First-principles data

DFT (PBE) run on (1 1 0)-oriented RuNiAl2 surface in P4/mmm, thickness t = 6.3 Å finished: DOS within ~0.2 eV of E_F = 0.483 states/eV per atom
DFT (r2SCAN) run on NiCu2 in Immm (remark: doubtful) finished: DOS within ~0.2 eV of E_F = 0.517 states/eV per atom
DFT (LDA) run on Pd2GeSi in Pmn21 finished: DOS within ~0.2 eV of E_F = 0.269 states/eV per atom
rSCAN run on Ba3Sr in Fm-3m, (110) surface, 13.7 Å film finished: DOS within ~0.2 eV of E_F = 1.377 states/eV per atom
DFT (PBEsol) run on PtPd3Ni2Si3 in Amm2, (010) surface, 10.6 Å film finished: DOS within ~0.2 eV of E_F = 0.319 states/eV per atom
DFT (PBE) run on AlNi, (110) film, about 10 Å thick, with W for the outermost Al (remark: doubtful) finished: DOS within ~0.2 eV of E_F = 0.846 states/eV per atom, largest single-site spin moment (m_max) = 0.352 μB
DFT (LDA) run on (11-20)-oriented TiMoN2 surface in P-6m2, thickness t = 5.7 Å finished: DOS within ~0.2 eV of E_F = 0.893 states/eV per atom
DFT (r2SCAN) run on ruthenium aluminide, thin film exposing the (110) face, film thickness ~11 Å finished: DOS within ~0.2 eV of E_F = 0.935 states/eV per atom
DFT (r2SCAN) run on NbTiO4 in I-4m2 finished: DOS within ~0.2 eV of E_F = 0.432 states/eV per atom, spin polarization near the Fermi level = 76.05 %, largest single-site spin moment (m_max) = 0.372 μB
optB88-vdW run on (1 0 0)-oriented HfZr2Ti3N6 surface in C2/m, thickness t = 14.0 Å finished: DOS within ~0.2 eV of E_F = 0.417 states/eV per atom
DFT (LDA) run on (0 1 0)-oriented Ir3Rh surface in C2/m, thickness t = 6.8 Å finished: DOS within ~0.2 eV of E_F = 1.558 states/eV per atom
DFT (LDA) run on Fe2AsCl in P4mm, atomically thin sheet, 3 monolayers finished: DOS within ~0.2 eV of E_F = 0.451 states/eV per atom, spin polarization near the Fermi level = 41.41 %, largest single-site spin moment (m_max) = 2.510 μB
DFT (PBEsol) run on (1 0 0)-oriented Nb2V2CN3 surface in Imm2, thickness t = 7.2 Å finished: DOS within ~0.2 eV of E_F = 0.673 states/eV per atom
DFT (LDA) run on BeSiCTe in R3m finished: DOS within ~0.2 eV of E_F = 0.197 states/eV per atom, average band velocity magnitude at E_F = 6.167 10⁵ m/s
DFT (PBEsol) run on (10-11)-oriented GeSb2Se2Te2 surface in R-3m, thickness t = 3.5 Å finished: DOS within ~0.2 eV of E_F = 0.450 states/eV per atom
DFT (PBE) run on VO2, (100) film, about 9 Å thick finished: DOS within ~0.2 eV of E_F = 0.401 states/eV per atom, spin polarization near the Fermi level = 98.47 %, largest single-site spin moment (m_max) = 1.345 μB